DFT results

| Crystal | Symmetry | System | Method | Remark | Result |
|---|---|---|---|---|---|
| TaNi4Ga3 | R-3m | - | DFT (r2SCAN) | - | plasma frequency 4.05 eV; rms Fermi velocity 3.82 ×10⁵ m/s; resistivity times mean free path 12.3 ×10⁻¹⁶ Ω m²; lowest plasma frequency 4.02 eV; highest plasma frequency 4.10 eV; resistivity times mean free path along best axis 11.2 ×10⁻¹⁶ Ω m² |
| Mo8VTa3 | No. 71 | - | DFT (r2SCAN) | - | elastic constant (C44) 98.6 GPa; elastic constant (C55) 96.5 GPa; elastic constant (C66) 150 GPa |
| Mg2Y13 | No. 2 | - | DFT (r2SCAN) | - | mean Bader basin volume (Y) 31.5 Å³; mean Bader basin volume (Mg) 35.6 Å³ |
| Ca4Ag2AuZn | R-3m | - | DFT (r2SCAN) | - | mean Bader charge (Ca) 1.34 e; mean Bader charge (Ag) -1.28 e; mean Bader charge (Au) -1.65 e; mean Bader charge (Zn) -1.15 e |
| Sn4Pt3Ir | No. 10 | - | DFT (r2SCAN) | - | unscreened plasma energy of free electrons 6.57 eV; least unscreened plasma energy over polarisations 5.27 eV; lowest plasmon 15.09 eV; plasmonic quality −ε1/ε2 at 633 nm 0.70; sunlight absorbed by an opaque piece 36 %; daylight through a 10 nm film 37 % |
| FrEuMo2O8 | P-3m1 | - | r2SCAN+U | - | magnetisation 0.26 T |
| GaBaN | No. 63 | - | DFT (r2SCAN) | - | nearest neighbours (Ga–N) 1.82 Å; nearest neighbours (Ba–N) 2.70 Å |
| AlAgSc2 | No. 123 | - | DFT (r2SCAN) | - | permittivity at 633 nm (ε1) -6.9; permittivity at 633 nm (ε2) 19 |
| MgIr4Ga3 | R-3m | - | DFT (r2SCAN) | - | shear modulus 107 GPa; Young's modulus 278 GPa; Poisson ratio 0.30; density 15 g/cm³; hydrostatic bulk modulus 227 GPa; universal anisotropy index 0.02 |
| Pd4YAs2 | No. 65 | - | DFT (r2SCAN) | - | electrons per atom (filled shells, Y 4d) 1.9; band centre from the Fermi level (filled shells, Y 4d) -3.00 eV; electrons per atom (filled shells, Pd 4d) 9.3; band centre from the Fermi level (filled shells, Pd 4d) -3.14 eV; electrons per atom (filled shells, As 4s) 1.5; band centre from the Fermi level (filled shells, As 4s) -12.35 eV |
| Cs3Ba2NpS6 | C2/m | - | r2SCAN+rVV10 | - | sizes of spin moments (with spin-orbit coupling, Np) 2.20 μB |
| monoclinic rubidium tantalate | - | - | DFT (r2SCAN) | - | electron mass (at 2° from a) 2.8 m_e; electron mass (along b) 5.0 m_e; electron mass (at 2° from the normal to the ab plane) 26 m_e |
| PaPdNaTe3 | No. 63 | - | r2SCAN+rVV10 | - | electron density of states mass 22 m_e; effective density of conduction states at 300 K 2.6e+21 per cm³; distance to the next conduction band 0.00 eV; hole mass 1.2 m_e; hole density of states mass 3.2 m_e; effective density of valence states at 300 K 1.4e+20 per cm³ |
| Li2CoC2O6 | No. 14 | - | r2SCAN+U shifted to the HSE06 gap | - | onset of direct absorption at 1 per μm 5.88 eV; computed onset above band gap 1.01 eV; onset of direct absorption at 10 per μm 6.16 eV; direct absorption at 589 nm 0.00 per μm; efficiency of an ideal solar cell 0.5 μm thick by direct absorption 0.0 % |
| Ni5ZrSc4 | No. 123 | - | DFT (r2SCAN) | - | reflectance (450 nm) 38 %; reflectance (550 nm) 38 %; reflectance (633 nm) 38 %; reflectance (650 nm) 39 % |
| NbCrLi4Te2O12 | No. 1 | - | DFT (r2SCAN) | - | nearest neighbours (Te–O) 1.89 Å; nearest neighbours (Li–O) 1.90 Å; nearest neighbours (Nb–O) 1.93 Å; nearest neighbours (Cr–O) 1.96 Å |
| Nd2CuGe2O8 | Cm | - | r2SCAN+U | 4f levels left out | computed least direct gap 2.43 eV |
| BiCdSe2I | C2/m | - | r2SCAN+rVV10 | - | bulk over shear modulus 2.04; longitudinal sound speed 2.98 km/s; transverse sound speed 1.62 km/s; mean sound speed 1.81 km/s; Debye temperature 175 K; minimum lattice thermal conductivity 0.37 W/(m K) |
| TiPtCu2 | P21/m | - | DFT (r2SCAN) | - | field gradient Vzz (Ti) 1.61 ×10²¹ V/m²; field gradient's asymmetry (Ti) 0.46; quadrupole coupling size (Ti) 9.63 MHz; highest NQR line (Ti) 2.02 MHz |
| (NH4)2Fe3(P2O7)2·2H2O | No. 14 | - | r2SCAN+U+rVV10 | - | electrons per atom (filled shells, P 3p) 1.1; band centre from the valence band top (filled shells, P 3p) -7.27 eV; electrons per atom (filled shells, O 2p) 5.1; band centre from the valence band top (filled shells, O 2p) -5.11 eV |
| TiRhCuZn | F-43m | - | DFT (r2SCAN) | - | energy of formation -0.4 eV per atom |
| ZnY3Ge3 | No. 12 | - | DFT (r2SCAN) | - | volume 21 Å³ per atom |
| NbSnS2 | No. 194 | - | DFT (r2SCAN) | - | absorption of a small sphere in water (400 to 700 nm) 16 μm²/μm³; absorption of a small sphere in water (700 to 1350 nm) 6.7 μm²/μm³ |
| CoMn3Ta2 | No. 166 | - | DFT (r2SCAN) | - | computed band gap 0.0 eV |
| In4CuCa | No. 63 | - | DFT (r2SCAN) | - | elastic constant (C11) 93.5 GPa; elastic constant (C12) 31.0 GPa; elastic constant (C13) 45.3 GPa; elastic constant (C22) 98.8 GPa; elastic constant (C23) 31.7 GPa; elastic constant (C33) 87.6 GPa |
| CsN2O6 | No. 15 | - | hybrid DFT (HSE06) | - | computed band gap 0.2 eV |
| CaBa2Sb2 | No. 14 | 121Sb nuclear gamma resonance (NGR) spectrum | r2SCAN+rVV10 | - | mean isomer shift against InSb 1.25 mm/s |
| AlIn2Sc | No. 123 | - | DFT (r2SCAN) | - | width of hyperbolic range 0.00 eV; mean interband ε2 from 800 to 2500 nm 23 |
| ZnCuRbSe2 | No. 67 | - | r2SCAN+rVV10 | - | field gradient Vzz (Rb) 0.67 ×10²¹ V/m²; field gradient's asymmetry (Rb) 0.82; quadrupole coupling size (Rb) 2.17 MHz; highest NQR line (Rb) 1.20 MHz; field gradient Vzz (Cu) -9.86 ×10²¹ V/m²; field gradient's asymmetry (Cu) 0.35 |
| In4Sn | C2/m | - | DFT (r2SCAN) | - | interband ε2 (3 eV) 5.8; interband ε2 (5 eV) 1.1 |
| Li2Ge2O5 (lithium digermanate) | No. 37 | - | DFT (r2SCAN) | - | field gradient Vzz (Li) 0.084 ×10²¹ V/m²; field gradient's asymmetry (Li) 0.57; quadrupole coupling size (Li) 0.081 MHz; highest NQR line (Li) 0.043 MHz; field gradient Vzz (Ge) -9.43 ×10²¹ V/m²; field gradient's asymmetry (Ge) 0.36 |
| Pb2PoS | No. 166 | - | hybrid DFT (HSE06) | - | computed least direct gap 0.73 eV; computed band gap with spin-orbit coupling 0.00 eV |